We ran rVV10 on Lu on the Sn site in 4H-tin disulfide (substituted fraction x = 1/8) and found that its substitutional energy is -2.6 eV.
When Sn on the In site in AuIn₆Sr₂ in P3̄m1, trigonal (substituted fraction x = 1/36) is calculated with r²SCAN (remark: doubtful: the k-mesh, or the interpolation on it, may be too coarse), the substitutional energy is -0.1 eV.
When Ge on the Ga site in CaGa₂Mg₅ in Immm, orthorhombic (substituted fraction x = 1/6) is calculated with HSE06, the substitutional energy is -0.3 eV.
We ran PBEsol on W substituting for Zn in orthorhombic ZnGeN2 in Pna21 (1 in 8) and found that its substitutional energy is 4.9 eV.